Simulation summary

When a (11-20)-oriented rhombohedral As2 In5 N2 Sb1 surface (R3m) (8.0 Å thick) is calculated with r²SCAN, the conduction band minimum below the vacuum level is 4.51 eV.

When a (110)-oriented tetragonal lead tin selenide Pb3SnSe4 surface (P4/mmm) (9.1 Å thick) is calculated with r²SCAN, the conduction band minimum below the vacuum level is 3.62 eV.

When a (010)-oriented monoclinic bismuth indium selenide BiIn3Se6 surface (P21/m) (6.2 Å thick) is calculated with HSE, the conduction band minimum below the vacuum level is 4.50 eV.

When the (100) surface of RbZnInAs2 (C2/m) (6.7 Å film) is calculated with GGA-PBEsol, the conduction band minimum below the vacuum level is 3.28 eV.